Simulation summary

- substrate-free ultrathin HfO2 film (polar orthorhombic Pmn21 parent phase, (011) orientation, 5 cation layers), indexed on a 3.4 × 5.1 × 3.8 Å cell, at -1.5% biaxial strain, bare, faces named by its polarization as cut: r2SCAN+rVV10 (remark: not checked against measurements; the film left that phase as it relaxed, and what it became depends on the search) mean d(M–O_2c) at the P⁻ surface 1.97 Å, avg. O Bader charge (bound to 2 cations, negative polar face) -1.22 e, mean d(M–O_3c) at the P⁻ surface 2.12 Å, avg. O Bader charge (bound to 3 cations, negative polar face) -1.33 e, mean d(M–O_4c) at the P⁻ surface 2.18 Å, avg. O Bader charge (bound to 4 cations, negative polar face) -1.35 e